When a surface Hf atom (bonded to 6 O, and to N of the adsorbate; 1.5 Å below the adsorbate-free surface's top heavy atom; one of 2 alike) beside intact adsorbed W(NtBu)2(NMe2)2 on HfO2(-111) (monoclinic, hydroxylated, 2.3 terminal OH nm⁻² + 2.3 bridging OH nm⁻²) (coverage 0.57 per nm²) is calculated with HSE06 ΔSCF on r2SCAN+rVV10 geometries (remark: its lab check passed, but had no case like this; at best metastable, as a reacted form is lower; less sure for a transition metal in a compound), the core-level Hf 4f7/2 binding-energy shift (relative to the substrate's own line) is -0.05 eV.